| compound | case | functional | remark | result |
|---|---|---|---|---|
| an O vacancy near the interface of Al2O3 on As-terminated GaAs(001) | 4.7 Å into the amorphous Al2O3 from interface 1, the upper As-terminated (001) face of GaAs against Al2O3, at a site bonded to 2 Al | HSE06 | one site in one model; one charge is only metastable; a lower structure may be missing; this method missed its lab check | defect level (+2/0) above EV of a-Al2O3 3.31 eV; EC − Et (+2/0, a-Al2O3) 2.13 eV |
| vacant O site near the boundary between non-crystalline Al2O3 and non-crystalline SiO2 | d_int = 1.2 Å (in a-Al2O3, from interface #1) | HISS | one site in one model; the glass itself may hold the carrier; the defect moves or rebonds away from this site; the same calculation in HSE06 missed its lab check | defect level (0/-2) above EV of a-Al2O3 5.97 eV |